{"formula": "Sr₄CaY₃Te₈", "sg": "R3̄m", "xc": "r2SCAN+rVV10", "electric field gradient Vzz at Ca [×10²¹ V/m²]": 0.05, "electric field gradient asymmetry η at the calcium nucleus": 0.00, "Ca NQCC (absolute value) [MHz]": 0.047, "highest NQR transition frequency for Ca [MHz]": 0.010, "electric field gradient Vzz at Y [×10²¹ V/m²]": 0.32, "electric field gradient asymmetry η at the yttrium nucleus": 0.48}
{"formula": "Ba4TeSe3", "sg": "I4/mmm", "xc": "r2SCAN+rVV10", "bulk modulus B [GPa]": 38}
{"formula": "BaSrAuI", "sg": "R3m", "xc": "r2SCAN+rVV10", "cell volume per atom [Å³/atom]": 38.5}
{"formula": "CaY2S3", "sg": "P-3m1", "xc": "hybrid DFT (HSE06)", "computed band gap [eV]": 0.00}
{"formula": "MnTeSe₄", "sg": "C2/m", "xc": "r2SCAN+rVV10", "ωp [eV]": 2.07, "Fermi velocity vF (rms) [×10⁵ m/s]": 4.13, "ρ0λ product [×10⁻¹⁶ Ω m²]": 49.3, "smallest principal plasma frequency [eV]": 1.65, "highest plasma frequency ωp in any direction [eV]": 2.35, "ρλ along the most favorable axis [×10⁻¹⁶ Ω m²]": 40.4}
{"formula": "La2Ni3RhSb4", "sg": "P-4m2", "xc": "DFT (r2SCAN)", "CIE L*": 75, "CIE 1976 a* coordinate": -1, "CIE 1976 b* coordinate": 6, "chroma C*": 6}
{"formula": "BaCaMg₂Ga₂", "sg": "P3̄m1", "xc": "DFT (r2SCAN)", "per-atom electron population of the occupied Ba(5p) states": 6.0, "DOS-weighted average of E − EF over occupied Ba 5p states [eV]": -14.02, "per-atom electron population of the occupied Ga(4s) states": 1.7, "DOS-weighted average of E − EF over occupied Ga 4s states [eV]": -5.90, "per-atom electron population of the occupied Ga(4p) states": 3.5, "DOS-weighted average of E − EF over occupied Ga 4p states [eV]": -1.34}
{"formula": "TiCuSn", "sg": "P6₃mc", "xc": "DFT (r2SCAN)", "electronic density of states at the Fermi level N(EF) [per eV per atom]": 0.39}
{"formula": "C₂₂H₂₀N₆O₁₀Zn", "sg": "P1̄", "xc": "r2SCAN+rVV10", "electric field gradient Vzz at Zn [×10²¹ V/m²]": -5.52, "electric field gradient asymmetry η at the zinc nucleus": 0.32, "Zn NQCC (absolute value) [MHz]": 16.3, "highest NQR transition frequency for Zn [MHz]": 4.79}
{"formula": "Sr₂Pd₅Cu₅", "sg": "Pmmm", "xc": "DFT (r2SCAN)", "reflectivity for light of wavelength 450 nm [%]": 58, "reflectivity for light of wavelength 550 nm [%]": 59, "reflectivity for light of wavelength 633 nm [%]": 59, "reflectivity for light of wavelength 650 nm [%]": 60}
{"formula": "Ca₃Mn₂O₆", "sg": "I4/mmm", "xc": "r2SCAN+U shifted to the HSE06 gap", "no(589 nm)": 2.14, "refractive index at 589 nm for light polarized along c": 2.05}
{"formula": "Ba3Pd4Bi2", "sg": "C2/m", "xc": "r2SCAN+rVV10", "cell volume per atom [Å³/atom]": 27.7}